First-principles data

With r2SCAN+rVV10, we obtain for Cd₂PCl₂ (P2₁/c, no. 14) a density of 4.56 g/cm³, an energy above competing phases of 5 meV/atom and a cohesive energy of 2.70 eV/atom.
Calculations on Cs₂U₃O₁₄Te₂ (P1̄, no. 2) with DFT-r2SCAN yield a density of 5.84 g/cm³, an energy above competing phases of -31 meV/atom and a cohesive energy of 5.52 eV/atom.
Calculations on PbHfS3 (Pnma) (temperature: 300, carriers: holes, doping: 19) with AMSET, without screening, in r2SCAN with spin-orbit coupling yield a mobility of holes at 300 K by AMSET of 14 cm²/(V s), a Seebeck coefficient with 10¹⁹ holes per cm³ at 300 K by AMSET of 309 μV/K and a peak power factor with holes at 300 K by AMSET of 4.0 μW/(cm K²).
Calculations on TiZr₃Sr₄O₁₂ (P1̄, no. 2) with r2SCAN+rVV10 yield a largest acousto-optic figure of merit for longitudinal sound of 0.64 10⁻¹⁵ s³/kg, a largest Brillouin figure n⁷p²/ρv of 35.0 10⁻⁹ m² s/kg, a change of the mean refractive index with pressure of -0.17 10⁻³ per GPa and a largest stress-optic coefficient of 5.24 per TPa.
With Boltzmann equation in the hybrid HSE06, we obtain for Sc₂Ba₂O₅ (Ima2, no. 46) (temperature: 300) a mean lattice thermal conductivity at 300 K by the Boltzmann equation in HSE06 of 2.92 W/(m K), a lattice thermal conductivity in its worst direction at 300 K by the Boltzmann equation in HSE06 of 2.51 W/(m K), a ratio of the best direction's lattice thermal conductivity to the worst's at 300 K by the Boltzmann equation in HSE06 of 1.37, a mean width of the phonons, as a share of their frequency, at 300 K by the Boltzmann equation in HSE06 of 4.01 % and a share of the lattice thermal conductivity that is tunnelling between modes at 300 K by the Boltzmann equation in HSE06 of 16.52 %.
Calculations on CaGeTe₂ (Pm, no. 6) with r2SCAN+rVV10 yield a volume of 30.5 Å³ per atom.
Calculations on MgNd₂Sb₄ (P4̄m2, no. 115) with r2SCAN+rVV10 (remark: 4f moments left out) yield a net magnetic moment of 0.00 μB per atom.
With r2SCAN+U, we obtain for Fe₇Ca₂O₁₁ (C2/m, no. 12) a shear modulus of 74 GPa and a Young's modulus of 192 GPa.
Calculations on a (101̄7) slab of InScS₃ (R3m, no. 160) with r2SCAN+rVV10 yield a surface energy of 0.66 J/m².
Calculations on the (100) surface of Ta2NiAs (P21/m) (no spin) with DFT-PBEsol yield a surface energy of 2.02 J/m².
Calculations on Cu5O2(PO4)2 (P-1) (temperature: 300) with r2SCAN+U (remark: without scattering by spins) yield a lattice thermal conductivity in its best direction at 300 K by the Boltzmann equation in r2SCAN+U of 2.16 W/(m K), a mean lattice thermal conductivity with one isotope of each element at 300 K by the Boltzmann equation in r2SCAN+U of 1.63 W/(m K), a lattice thermal conductivity along a at 300 K by the Boltzmann equation in r2SCAN+U of 1.83 W/(m K), a lattice thermal conductivity along b at 300 K by the Boltzmann equation in r2SCAN+U of 1.70 W/(m K) and a lattice thermal conductivity along c at 300 K by the Boltzmann equation in r2SCAN+U of 1.51 W/(m K).
With DFT-r2SCAN, we obtain for spinel Ni₂GeO₄ a mean linear thermal expansion at 300 K in the full quasi-harmonic approximation by r2SCAN of 6.1 10⁻⁶/K, a share of the positive part of the expansion at 300 K that modes with a negative Grüneisen parameter cancel, by r2SCAN of 0.00 % and a mismatch of the mean linear thermal expansion from 300 to 1000 K with 11 × 10⁻⁶/K by r2SCAN of 3.52 10⁻⁶/K.
Calculations on Au₂Ca₅N₄ (P4/ncc, no. 130) with a photodiode's simulation (drift-diffusion, with HSE06's gap and AMSET on r2SCAN's bands) yield a photodiode bandwidth of 0.62 GHz, a bandwidth-efficiency product of 0.62 GHz, a saturation current density of 36.3 A/cm² and a quantum efficiency at 355 nm of 100 %.
Calculations on a (101̄4) slab of ZnCa₂Ge₃ (P6₃/mmc, no. 194) with DFT-r2SCAN yield a work function of 3.89 eV.
Calculations on WSn₃O₆ (R3, no. 146) with DFT-r2SCAN yield a net magnetic moment of 0.00 μB per atom.
With r2SCAN with the coupling to phonons, we obtain for Zn₃RuHo₂ (R3̄m, no. 166) a Sommerfeld coefficient γ in r2SCAN of 9.88 mJ/(mol K²).